Computed values

clean Co(0001) surface, surface Co atom (bonded to 9 Co, and to 2 C and O of the adsorbate; 0.1 Å above the adsorbate-free surface's top heavy atom) beside intact adsorbed acetylacetone (enol), surface coverage 1.19 nm⁻² by RPBE ΔSCF on r2SCAN+rVV10 geometries (remark: its lab check passed, but had no case like this; about the mean of a spin-split line) → Co 2p3/2 BE shift from the substrate signal -0.13 eV
bare CoSi2(111), ending in a Si-Co-Si trilayer, surface Co atom (bonded to 6 Si, and to N of the adsorbate; 0.5 Å below the adsorbate-free surface's top heavy atom; one of 2 alike) beside reacted NF3 (split into N (on Co and Si) and 3 × F (on Si)), coverage 0.91 per nm² by r2SCAN ΔSCF on r2SCAN+rVV10 geometries (remark: its lab check passed, but had no case like this; other products may be lower) → Co 2p3/2 BE shift from the substrate signal -0.37 eV, initial-state contribution to the Co 2p3/2 core-level shift relative to the substrate peak -0.16 eV, Co 2p3/2 final-state shift vs. the substrate line -0.21 eV